Calculated properties

Within PBEsol, a neutral scandium vacancy defect (VSc) (next to 4 Sc and 8 Y) in Sc3 Y5 (P4mm) (32-atom cell) is found to have an electronic density of states near the Fermi level (within about 0.4 eV) of 1.679 states/eV per atom.

Within r²SCAN, the marcasite-type RuN2 (001) surface (6.7 Å film) is found to have a mean nearest-neighbor separation of 1.551 Å, a slab thickness d between the centres of the outermost atoms of 5.244 Å and a closest atom–atom distance of 1.245 Å.

Within HSE06+D3, a 2D sheet of I6 Mn2 Pb1 (C2/m) (1 layer) is found to have an ionization potential (IP) of 6.70 eV.

Au1 Ni1 Sn4 (P4/mmm) was studied in PET-OMat-S (machine-learned potential), where its V/N equals 23.5 Å3/atom.

Within PBEsol, the corundum-type In2O3 (0001) surface (7.3 Å film) is found to have a surface energy γ of 1.14 J/m².

Within r²SCAN, a neutral Ti-on-Au antisite in Ti3AuN2 (P63/mmc) (48-atom cell, from the pure elements) is found to have a formation energy of 0.17 eV.

Within HSE06, the ordered Hg0.6Zn0.4Te (100) surface (Imm2) (6.7 Å film) is found to have a mean nearest-neighbor separation of 2.683 Å, a slab thickness d between the centres of the outermost atoms of 4.985 Å and a closest atom–atom distance of 2.602 Å.

Substitutional sodium on the calcium site (NaCa) in Al2 Ca1 Pt1 (R3m) (1 in 8) was studied in r²SCAN, where its a equals 4.317 Å, its c equals 15.92 Å, its mean dopant–neighbour distance over the 11 closest atoms equals 3.263 Å and its volumetric strain based on volume per atom equals -0.139 %.